Within r2SCAN meta-GGA, VO(SeO4) in C2/c is found to have an average QTAIM atomic volume of V of 7.0 Å³, an average QTAIM atomic volume of Se of 8.0 Å³ and an average QTAIM atomic volume of O of 14.4 Å³. Sr₂TeCl₂ in P3̄m1, no. 164 was studied in r²SCAN+rVV10, where its average QTAIM atomic volume of Sr equals 19.6 Å³, its average QTAIM atomic volume of Te equals 52.6 Å³ and its average QTAIM atomic volume of Cl equals 32.2 Å³. Ti2Ru5AlB2 in P4/mbm was studied in r2SCAN meta-GGA, where its average QTAIM atomic volume of Ti equals 9.4 Å³, its average QTAIM atomic volume of Ru equals 17.2 Å³, its average QTAIM atomic volume of Al equals 5.2 Å³ and its average QTAIM atomic volume of B equals 7.2 Å³. BaLa2MgRu in P4/mmm was studied in r2SCAN meta-GGA, where its average QTAIM atomic volume of Ba equals 37.3 Å³, its average QTAIM atomic volume of La equals 32.9 Å³, its average QTAIM atomic volume of Mg equals 18.3 Å³ and its average QTAIM atomic volume of Ru equals 46.9 Å³. Within r²SCAN+rVV10, CsTlZnI₄ in P2₁/m, no. 11 is found to have an average QTAIM atomic volume of Cs of 41.3 Å³, an average QTAIM atomic volume of Tl of 32.9 Å³, an average QTAIM atomic volume of Zn of 14.7 Å³ and an average QTAIM atomic volume of I of 50.0 Å³. RhAu₂Ga₈ in C2/m, no. 12 was studied in r2SCAN meta-GGA, where its average QTAIM atomic volume of Rh equals 19.5 Å³, its average QTAIM atomic volume of Au equals 23.1 Å³ and its average QTAIM atomic volume of Ga equals 15.9 Å³. Within r²SCAN+rVV10, C13H10N2O4 in P21 is found to have an average QTAIM atomic volume of C of 10.2 Å³, an average QTAIM atomic volume of H of 5.8 Å³, an average QTAIM atomic volume of O of 15.9 Å³ and an average QTAIM atomic volume of N of 10.2 Å³. Ca₃Rh₂In₃ in P6̄2m, no. 189 was studied in r2SCAN meta-GGA, where its average QTAIM atomic volume of Ca equals 14.5 Å³, its average QTAIM atomic volume of Rh equals 29.0 Å³ and its average QTAIM atomic volume of In equals 31.1 Å³. Within r2SCAN meta-GGA, BaSr2Zn6 in P6/mmm is found to have an average QTAIM atomic volume of Ba of 28.6 Å³, an average QTAIM atomic volume of Sr of 21.4 Å³ and an average QTAIM atomic volume of Zn of 27.4 Å³. Within r2SCAN meta-GGA, Ba₄SrSn₅O₁₅ in P4/mmm, no. 123 is found to have an average QTAIM atomic volume of Ba of 21.6 Å³, an average QTAIM atomic volume of Sr of 16.8 Å³, an average QTAIM atomic volume of Sn of 9.4 Å³ and an average QTAIM atomic volume of O of 13.2 Å³. CoHf₃Se₆ in R3̄, no. 148 was studied in r2SCAN meta-GGA, where its average QTAIM atomic volume of Co equals 12.4 Å³, its average QTAIM atomic volume of Hf equals 13.3 Å³ and its average QTAIM atomic volume of Se equals 28.1 Å³. Within r2SCAN meta-GGA, Zr₅Ru₄Pd in P4/mmm, no. 123 is found to have an average QTAIM atomic volume of Zr of 13.4 Å³, an average QTAIM atomic volume of Ru of 21.7 Å³ and an average QTAIM atomic volume of Pd of 22.3 Å³. K₂LiCrCl₆ in P3̄m1, no. 164 was studied in r²SCAN+U+rVV10, where its average QTAIM atomic volume of K equals 22.1 Å³, its average QTAIM atomic volume of Li equals 3.3 Å³, its average QTAIM atomic volume of Cr equals 8.9 Å³ and its average QTAIM atomic volume of Cl equals 29.9 Å³. ThU₈O₁₈ in P1̄, no. 2 was studied in r²SCAN+U, where its average QTAIM atomic volume of Th equals 17.0 Å³, its average QTAIM atomic volume of U equals 16.2 Å³ and its average QTAIM atomic volume of O equals 12.6 Å³. Within r2SCAN meta-GGA, Ti₃Ir₂CuGaAl₂ in Amm2, no. 38 is found to have an average QTAIM atomic volume of Ti of 9.9 Å³, an average QTAIM atomic volume of Ir of 25.6 Å³, an average QTAIM atomic volume of Cu of 20.4 Å³, an average QTAIM atomic volume of Ga of 15.3 Å³ and an average QTAIM atomic volume of Al of 8.3 Å³. Cu2CdSiSe2S2 in Fmm2 was studied in r2SCAN meta-GGA, where its average QTAIM atomic volume of Cu equals 14.5 Å³, its average QTAIM atomic volume of Cd equals 20.1 Å³, its average QTAIM atomic volume of Si equals 7.6 Å³, its average QTAIM atomic volume of Se equals 28.9 Å³ and its average QTAIM atomic volume of S equals 25.4 Å³.